Computed values

Task: estimate the r²SCAN-D4//ωB97X-D3(BJ) result for the gas-phase protolysis SiH2I2 + N2H4 → SiH2INHNH2 + HI (remark: the same calculation in ωB97M-V missed its lab check on activation energies; the saddle lies below the separated products).
Answer: activation enthalpy at 298 K (from separated reactants, singlet path) -5.5 kJ/mol

Q: What does transition-state theory on rev-vdW-DF2//r²SCAN+rVV10 give for the reaction O-[C3H9Si]* + Hf(NMe2)4 → O-Hf(NMe2)3* + [C3H9Si]NMe2 (Hf(NMe2)4 = tetrakis(dimethylamido)hafnium) at a full inhibitor layer of (dimethylamino)trimethylsilane (bound by SiMe3(NMe2) + H* → SiC3H9* + C2H7N; 3.0 per nm²) on hydroxylated monoclinic ZrO2(-111), with 4.5 bridging OH per nm² (1.33 nm² cell, gas at 10 Pa) (remark: not checked against measurements; from a constrained structure, not a true saddle; with estimated vibrations)?
A: The log10 of the rate constant of the reaction from the adsorbed state in s⁻¹ (250 °C) is -35.3.

Task: estimate the ωB97M-V//r²SCAN+rVV10 result for the etch step *OH + *OH → *O + H2O(g) (H2O forming from OH and a neighbouring OH; once the site has reacted with 2 HF) on clean α-Al2O3(0001) (surface area of 1.37 nm² per cell) (remark: not checked against measurements; other bonds change too; the initial surface may have a lower form).
Answer: reaction energy (to the separated products, at the best site found) 2.16 eV

Task: estimate the DFT (PBEsol) result for a random distribution of S on the N sublattice of hafnium mononitride (Fm-3m, #225) (concentration 24% on the nitrogen sublattice, 12.0 per 100 sites overall).
Answer: shortest distance from S to the nearest S 2.96 Å, shortest distance from S to the nearest N 3.08 Å, shortest distance from S to the nearest Hf 2.34 Å, shortest distance from N to the nearest N 3.06 Å, shortest distance from N to the nearest Hf 2.09 Å and shortest distance from Hf to the nearest Hf 2.80 Å

Task: estimate the HSE06 hybrid DFT result for interstitial Ge in diamond cubic Si (Fd-3m) (net spin 0 μB at charge 0 and 1 μB at charge -1) (remark: one charge would lose its carrier to a band; such values missed their lab check).
Answer: relaxation energy (charge 0, from the geometry of charge -1) 0.06 eV, Huang Rhys factor (charge 0, from the geometry of charge -1) 2.8, effective phonon energy (charge 0, along the 0/-1 configuration coordinate) 20 meV, relaxation energy (charge -1, from the geometry of charge 0) 0.05 eV, Huang Rhys factor (charge -1, from the geometry of charge 0) 2.6 and effective phonon energy (charge -1, along the 0/-1 configuration coordinate) 20 meV

Task: estimate the r²SCAN ΔSCF result for an In atom (neighbours O at 2.07, 2.10, 2.16 and 2.17 Å; H at 1.78 Å; nearest metal Zn at 3.14 Å; 1.78 Å from the defect) at an O vacancy holding one H (charge +1; as H on metal; the missing O was bonded to 2 In, 1 Ga and 1 Zn; nearest metals In at 2.0 Å, Zn at 2.2 Å, In at 2.8 Å, Ga at 3.3 Å and Ga at 3.5 Å) in amorphous InGaZnO4 (cooled at 270 K/ps) (remark: not checked against measurements; a learned potential made the glass; includes a lasting rearrangement of the glass; without the cell's charged background, about 0.2 eV higher per unit of positive charge).
Answer: core-level In 3d binding-energy shift (relative to its element's mean in the defect-free film) 0.03 eV

Q: What does ωB97M-V//ωB97X-D3(BJ) give for the gas-phase dissociative ionization e⁻ + Si(NMe2) → Si + NMe2⁺ + 2 e⁻ (remark: not checked against measurements; a ground state's spin is unsure; the ion is taken intact, though it has a lower isomer)?
A: The thermochemical threshold energy at 0 K is 12.76 eV.

Q: What does r²SCAN+rVV10 give for the reaction OH* + BuNH2 → C4H10N* + H2O (BuNH2 = butylamine) on SiOCH, modeled as methylated amorphous SiO2 with 2.8 Si-CH3 and 1.4 OH per nm² (A = 1.45 nm² per cell) (remark: one patch of a glass that a learned potential made; the slab may have a lower form)?
A: The H-O distance at the transition state (a bond that the reaction forms) is 1.19 Å, the Si-N distance at the transition state (a bond that the reaction forms) is 1.83 Å, the N-H distance at the transition state (a bond that the reaction breaks) is 1.32 Å, the Si-O distance at the transition state (a bond that the reaction breaks) is 1.98 Å, the lower bound on the transition state's imaginary frequency is 1043 cm-1 and the zero-point correction to the transition-state energy (relative to the separated reactants) is -0.04 eV.

Task: estimate the r2SCAN meta-GGA result for an O atom (bonded to 3 In; 3.02 Å from the defect) at an O vacancy (charge 0; the missing O was bonded to 1 In, 1 Ga and 1 Zn; nearest metals Ga at 1.4 Å, In at 1.8 Å, Zn at 2.0 Å, In at 3.6 Å and In at 3.8 Å) in amorphous indium gallium zinc oxide with an atomic ratio of In:Ga:Zn = 2:1:1 (remark: not checked against measurements; a learned potential made the glass; with the core hole its sign may differ).
Answer: initial-state O 1s binding-energy shift (relative to its element's mean in the defect-free film) -0.75 eV and initial-state O 1s binding-energy shift (relative to the same atom without the defect) 0.09 eV

Q: What does rev-vdW-DF2 give for gaseous Ga2(C5H10N)2H4 (C5H10N has SMILES C1CC[N-]CC1) (from the crystal with space group P21/c, 2 formula units per primitive cell)?
A: The dipole moment is 0.00 D, the lowest harmonic wavenumber is 12 cm-1 and the mean Ga-N bond length is 2.033 Å.

Q: What does PBE0-D3(BJ)//ωB97X-D3(BJ) give for the gas-phase ion-pair formation e⁻ + IrCp(PF3) → Ir(PF3)⁺ + Cp⁻ + e⁻ (remark: not checked against measurements; a ground state's spin is unsure)?
A: The thermochemical threshold energy at 0 K is 9.78 eV.

Task: estimate the PBEsol at r²SCAN's lattice result for the (C(O)–H(i)) defect complex in baddeleyite-type hafnia (C1-symmetric defect at the 3-fold O site, q = +1).
Answer: bond length H-C (at the defect) 1.102 Å

Task: estimate the rev-vdW-DF2 result for CH* → C* + H* on Cu(111) (remark: not checked against measurements).
Answer: reaction energy (each species adsorbed separately) 1.25 eV

Task: estimate the HSE06 hybrid DFT result for the Cr(La) defect in hexagonal lanthana (chemical potentials referenced to the elemental phases) (remark: a hybrid suits this metal reservoir poorly; not checked against measurements).
Answer: formation energy with Fermi level in mid gap 4.49 eV, most stable charge with Fermi level in mid gap 1 e, formation energy with Fermi level at valence band top (charge +3) -0.42 eV, formation energy with Fermi level at valence band top (charge +2) 0.54 eV, formation energy with Fermi level at valence band top (charge +1) 1.86 eV and formation energy with Fermi level at valence band top (charge 0) 4.70 eV

Q: What does HSE06-D3//r²SCAN+rVV10 give for HfCl4 adsorbed on a free monolayer of MoS2 (coverage 0.72 per nm², intact) (remark: not checked against measurements)?
A: The adsorption energy (negative if bound) is -0.76 eV.

Task: estimate the DFT (PBEsol) result for Ga(i) migration in aluminum nitride (path: the lowest for long-range travel within one plane, charge +1) (remark: a rival form or path lies close; not checked against measurements).
Answer: lowest principal value of the saddle's elastic dipole less the ground state's orientation average (positive if it expands the crystal) -0.6 eV, middle principal value of the saddle's elastic dipole less the ground state's orientation average (positive if it expands the crystal) 2.3 eV and highest principal value of the saddle's elastic dipole less the ground state's orientation average (positive if it expands the crystal) 5.2 eV

Task: estimate the HISS + transition-state theory with a kT/h prefactor result for an O vacancy near the interface of amorphous HfO2 on monolayer WS2 (1.1 Å into the amorphous HfO2 from interface 1, total charge +2, reaction: H in the O vacancy + H on a nearby anion → the vacancy + H2) (remark: one path at one site in one model; may include a change elsewhere in the stack; not checked against measurements).
Answer: log10 of the zero-point-corrected reverse rate per second (at 125 °C) -2.3 and log10 of the zero-point-corrected reverse rate per second (at 400 °C) 4.1

Q: What does r2SCAN meta-GGA give for the coincidence interface of Rh(111) with N-terminated wurtzite AlN(000-1) (4:3 coincidence cell, rotation angle 30°, AlN strained by -0.1% and -0.1%) (remark: an idealized interface)?
A: The lowest formation energy of an interfacial Rh vacancy (against bulk Rh) is 0.46 eV and the lowest formation energy of an interfacial Rh interstitial (against bulk Rh) is 4.87 eV.

Task: estimate the PBE0-D3(BJ)//ωB97X-D3(BJ) result for the reaction CrOBr2(g) + e⁻ → CrOBr(g) + Br⁻(g) (remark: not checked against measurements).
Answer: thermochemical threshold energy at 0 K -0.27 eV

Q: What does B2GP-PLYP-D3(BJ)//ωB97X-D3(BJ) give for the PF3⁺ + Ru(PF3)2 + 2e⁻ fragmentation channel of gas-phase Ru(PF3)3 under electron impact (remark: not checked against measurements; a ground state's spin is unsure)?
A: The thermochemical threshold energy at 0 K is 13.30 eV.

Task: estimate the r2SCAN meta-GGA result for wurtzite AlN doped with 25% Sc on the cation sites (cell and ions relaxed to zero stress, one Al36Sc12N48 SQS cell, single ferroelectric domain).
Answer: piezoelectric constant d33 13.8 pm/V, piezoelectric constant d31 -5.1 pm/V, piezoelectric constant d15 -2.3 pm/V and piezoelectric constant d33,f of a clamped film (along c) 8.66 pm/V

Task: estimate the rev-vdW-DF2 result for Ge in place of one Si atom 5.6 Å below the Si-terminated ZrSi2(021) surface (axes c < a < b).
Answer: height of Ge above the clean surface's top atoms -5.60 Å, displacement of Ge from the lattice site 0.05 Å, distance from Ge to the nearest Si 2.47 Å, distance from Ge to the nearest Zr 2.72 Å, Bader charge of Ge -0.86 e and largest displacement of a host atom 0.07 Å

Task: estimate the r²SCAN+rVV10 on rev-vdW-DF2 geometries result for an ordered monolayer of the carboxylic acid C5H10O2 (R-COOH → RCOO* + ½ H2, R = butyl) on uncoated TiN(100) substrate (surface density 3.2 molecules per nm², 2 in each cell) (remark: this kind of calculation missed its lab check; such changes were mostly too negative).
Answer: change in work function on coating 0.31 eV

Q: What does B2GP-PLYP-D3(BJ)//ωB97X-D3(BJ) give for I-atom loss on electron ionization of gaseous SiH2I2 (products: SiH2I⁺ + I + 2 e⁻) (remark: not checked against measurements)?
A: The thermochemical threshold energy at 0 K is 10.62 eV.